{"formula": "GaAl2P3(1 0 0) surface", "sg": "No. 44", "case": "3.9 Å thick layer", "xc": "HSE06@PBE", "CBM depth below vacuum [eV]": 3.40}
{"formula": "Ga2PSb", "sg": "Pmn21", "case": "(100) surface, 6.2 Å film", "xc": "PBE", "CBM depth below vacuum [eV]": 4.54}
{"formula": "gray tin (Sn)", "case": "(0 0 1) surface plane, slab thickness 9.8 Å, H-passivated", "xc": "LDA", "CBM depth below vacuum [eV]": 4.24}
{"formula": "orthorhombic tridymite (SiO2)", "sg": "No. 20", "case": "(1 1 0) surface plane, 13.2 Å thick layer", "expt.": "SiO2 (amorphous): electron affinity 0.9 eV (300 K, approximate)", "xc": "PBE", "CBM depth below vacuum [eV]": 4.93}
{"formula": "PtPdSe4", "sg": "P21/c", "case": "(010) surface, 5.9 Å film", "xc": "HSE06@PBE", "CBM depth below vacuum [eV]": 4.16}
{"formula": "Cu2O(1 1 1) surface", "sg": "No. 224", "case": "12.5 Å thick layer", "expt.": "Cu2O (cuprite, Pn-3m): electron affinity 3.1 eV (300 K, approximate)", "xc": "r2SCAN+rVV10", "CBM depth below vacuum [eV]": 4.31}
{"formula": "CsCl-type RbBr(1 1 0) surface", "sg": "No. 221", "case": "8.6 Å thick layer", "xc": "PBE0@PBE", "CBM depth below vacuum [eV]": 0.96}
{"formula": "Ir2SbAsS2(0 0 1) surface", "sg": "No. 4", "case": "11.8 Å thick layer", "xc": "PBE", "CBM depth below vacuum [eV]": 4.51}
{"formula": "M'-YTaO4(0 1 0) surface", "sg": "No. 13", "case": "5.5 Å thick layer", "xc": "PBEsol", "CBM depth below vacuum [eV]": 2.93}
{"formula": "Ga2NAs", "sg": "R3m", "case": "(11-20) surface, 3.6 Å film", "xc": "PBEsol", "CBM depth below vacuum [eV]": 4.01}
{"formula": "InScO3", "sg": "R3c", "case": "(11-20) surface, 8.1 Å film", "xc": "PBEsol", "CBM depth below vacuum [eV]": 4.53}
{"formula": "β-ThCl4(1 1 0) surface", "case": "14.9 Å thick layer", "xc": "PBEsol", "CBM depth below vacuum [eV]": 4.47}